DFT results

compound & symmetry & case & theory & remark & result \\
\hline
Y$_{2}$GaBN$_{4}$ & P3m1, No. 156 & - & PET-OMat-S (machine-learned potential) & - & frequency of the lowest Γ-point optical mode (negative values denote imaginary frequencies) -361.2 1/cm \\
titanium monosilicide & Cmmm, No. 65 & (001) in-plane biaxial strain of +4.5% & PBE & - & frequency of the lowest Γ-point optical mode (negative values denote imaginary frequencies) 120.5 1/cm \\
MgSnN2 & P3m1 & - & PBEsol & - & frequency of the lowest Γ-point optical mode (negative values denote imaginary frequencies) 125.9 1/cm \\
ordered Nb$_{0.5}$Ta$_{0.5}$Si & P4/mmm, No. 123 & - & LDA & - & frequency of the lowest Γ-point optical mode (negative values denote imaginary frequencies) 45.91 1/cm \\
zinc telluride & P6$_{2}$22, No. 180 & - & PBE+D3(BJ) & - & frequency of the lowest Γ-point optical mode (negative values denote imaginary frequencies) 39.98 1/cm \\
Pt$_{5}$Pd$_{4}$Fe$_{2}$Mn & Pmm2, No. 25 & - & SevenNet-l3i5 (machine-learned potential) & - & frequency of the lowest Γ-point optical mode (negative values denote imaginary frequencies) 60.38 1/cm \\
MgSr$_{2}$BaGe$_{2}$O$_{8}$ & P-3m1, No. 164 & - & r2SCAN & - & frequency of the lowest Γ-point optical mode (negative values denote imaginary frequencies) -80.63 1/cm \\
Ga$_{2}$Y & P6/mmm, No. 191 & [0001] axis strained uniaxially by +3% & r2SCAN & doubtful: the differences between the cells may be largely numerical noise or rounding & frequency of the lowest Γ-point optical mode (negative values denote imaginary frequencies) 53.97 1/cm \\
vacancy-ordered double perovskite cesium hexabromopalladate & Fm-3m, No. 225 & - & r2SCAN & - & frequency of the lowest Γ-point optical mode (negative values denote imaginary frequencies) 44.14 1/cm \\
Mo$_{3}$WS$_{5}$Se$_{3}$ & Pm, No. 6 & sheared by +6.75% between the [010] and [001] axes & PET-OMat-S+D3(BJ) (machine-learned potential) & - & frequency of the lowest Γ-point optical mode (negative values denote imaginary frequencies) 16.75 1/cm \\
4H-SiC & P63mc & +2% uniaxial strain along [11-20] & GFN1-xTB (tight binding) & - & frequency of the lowest Γ-point optical mode (negative values denote imaginary frequencies) 167.6 1/cm \\
wurtzite SiGe & P63mc & -1.2% biaxial strain in the (11-20) plane & PBEsol & - & frequency of the lowest Γ-point optical mode (negative values denote imaginary frequencies) 59.12 1/cm \\
ordered HgS$_{0.5}$Se$_{0.5}$ & P4/mmm, No. 123 & - & SevenNet-0 (machine-learned potential) & - & frequency of the lowest Γ-point optical mode (negative values denote imaginary frequencies) -68.46 1/cm \\
zinc-blende AlP & F-43m & +3.6% uniaxial strain along [110], other dimensions held & PET-OMat-S+D3(BJ) (machine-learned potential) & - & frequency of the lowest Γ-point optical mode (negative values denote imaginary frequencies) 418.3 1/cm \\
sinoite (disilicon dinitride oxide) & - & [100] axis strained uniaxially by +1% & PET-OMat-S (machine-learned potential) & - & frequency of the lowest Γ-point optical mode (negative values denote imaginary frequencies) 173.0 1/cm \\
rhombohedral antimony & R-3m, No. 166 & - & PBE+D3 & - & frequency of the lowest Γ-point optical mode (negative values denote imaginary frequencies) 101.7 1/cm \\
Ga$_{2}$O$_{2}$Se & I4/mmm, No. 139 & - & LDA & - & frequency of the lowest Γ-point optical mode (negative values denote imaginary frequencies) -98.48 1/cm \\
H$_{4}$MgZnO$_{4}$ & C2/m, No. 12 & - & PBE+D3(BJ) & - & frequency of the lowest Γ-point optical mode (negative values denote imaginary frequencies) 142.3 1/cm \\
TiZrPbSrO$_{6}$ & Pmm2, No. 25 & - & PBEsol & - & frequency of the lowest Γ-point optical mode (negative values denote imaginary frequencies) 30.74 1/cm \\
barium hexaboride & Pm-3m, No. 221 & (111) in-plane biaxial strain of +3% & revPBE+D3(BJ) & - & frequency of the lowest Γ-point optical mode (negative values denote imaginary frequencies) 168.8 1/cm \\
MgZnO2 & P3m1 & - & PBEsol & - & frequency of the lowest Γ-point optical mode (negative values denote imaginary frequencies) 130.8 1/cm; ε$_{∞}$ (isotropic average) 3.809; directionally averaged long-wavelength refractive index 1.952 \\
Sn$_{2}$SrPbO$_{6}$ & P4/mmm, No. 123 & - & r2SCAN & - & frequency of the lowest Γ-point optical mode (negative values denote imaginary frequencies) -82.58 1/cm \\
AlBN$_{2}$ & Pmma, No. 51 & under 3 GPa pressure & rev-vdW-DF2 & - & frequency of the lowest Γ-point optical mode (negative values denote imaginary frequencies) -130.5 1/cm \\
hcp ruthenium metal & P6$_{3}$/mmc, No. 194 & (0001) in-plane biaxial strain of +0.75% & optB86b-vdW & - & frequency of the lowest Γ-point optical mode (negative values denote imaginary frequencies) 191.7 1/cm \\